Simulation summary

1. freestanding (100) film of orthorhombic TiO2 (brookite, space group Pbca) with a thickness of 6 cation layers, indexed on a 9.2 × 5.4 × 5.1 Å cell, at +2% biaxial strain, bare: r2SCAN+rVV10 (remark: not checked against measurements) in-plane stress along the cell's 5.22 Å edge (of the equally strained bulk crystal, positive if tensile) 5.46 GPa, in-plane stress perpendicular to the cell's 5.22 Å edge (of the equally strained bulk crystal, positive if tensile) 5.81 GPa, in-plane shear stress magnitude along the cell's 5.22 Å edge (of the equally strained bulk crystal) 0.00 GPa, surface stress along the cell's 5.22 Å edge (positive if tensile) -4.52 N/m, surface stress perpendicular to the cell's 5.22 Å edge (positive if tensile) -2.07 N/m, magnitude of the shear surface stress along the cell's 5.22 Å edge 0.00 N/m